DFT results

| formula | system | theory | remark | E_FS − E_IS [eV] |
|---|---|---|---|---|
| V_O defect in the interface region of SiO2 on Si(001) | 0.0 Å into the Si from interface 1, total charge +1, reaction: Si-H-Si → Si-Si + H on a nearby anion | HSE | one path at one site in one model; not checked against measurements | 0.28 |
| regular In-O bonding site near the all-amorphous interface of Al2O3 on In3GaZn2O8 | 1.7 Å into the amorphous In3GaZn2O8 from interface 1, total charge 0, reaction: among the atoms of In-O + HF, a step that breaks In-O, Zn-O, O-Al and O-H and forms Ga-F, In-O, In-O and O-H | r²SCAN | one path at one site in one model; not checked against measurements | -0.91 |
| unsaturated bond on Ge coordinated by three O atoms close to where nitrided GeO2 meets the Ge(001) surface | 5.1 Å into the amorphous GeO2 from interface 1, total charge 0, reaction: Ge• + H2 → Ge-H + H | LC-ωPBE | one path at one site in one model; the end was held apart, and is no minimum; not checked against measurements | 0.83 |
| Si dangling bond backed by two Si and one Ge near the interface of the HfO2/SiO2 stack on Si0.5Ge0.5(001) strained to Si | 0.6 Å into the Si0.5Ge0.5 from interface 4, the lower (001) face of Si0.5Ge0.5 against SiO2, total charge 0, reaction: Si• + H2 → Si-H + H | HSE | one path at one site in one model; the released atom ends up bonded, not free; the products have a lower arrangement; this method missed its lab check | 0.23 |
| As dangling bond backed by one As atom, one Ga atom and one In atom near the Al2O3 interface with the As-terminated (001) face of In0.5Ga0.5As | 1.4 Å into the In0.5Ga0.5As from interface 2, the lower As-terminated (001) face of In0.5Ga0.5As against Al2O3, total charge 0, reaction: among the atoms of As• + HF, a step that breaks As-H and forms As-H | r²SCAN | one path at one site in one model; the products have a lower arrangement; not checked against measurements | -0.09 |
| V_O near the Al2O3/Al0.25Ga0.75N(0001) interface | 0.8 Å into the amorphous Al2O3 from interface 1, the Ga face, (0001), of Al0.25Ga0.75N against Al2O3, total charge 0, reaction: the O vacancy + H2 → 2 H on its cations | RPBE | one path at one site in one model; an end point may not be fully relaxed; the path dips below its end; the products have a lower arrangement; not checked against measurements | -0.09 |
| dangling bond of N3≡Ga• type near the SiO2 interface with both polar faces of Al0.25Ga0.75N | 0.6 Å into the Al0.25Ga0.75N from interface 1, the metal face, (0001), of Al0.25Ga0.75N against SiO2, total charge 0, reaction: Ga• + H2O → Ga-OH + H | r²SCAN+rVV10 | one path at one site in one model; the released atom ends up bonded, not free; may include a change elsewhere in the stack; the reactants have a lower arrangement; the products have a lower arrangement; not checked against measurements | 1.52 |
| SiO2 on strained Si0.75Ge0.25(001), lattice-matched in-plane to Si | Si dangling bond (backed by two Si and one Ge, a model of the Pb1 centre) near the interface, 1.0 Å into the Si0.75Ge0.25 from interface 1, total charge 0, reaction: Si-H + HF → Si-F + H2 | HSE | one path at one site in one model; the reactants have a lower arrangement; the products have a lower arrangement; not checked against measurements | 0.11 |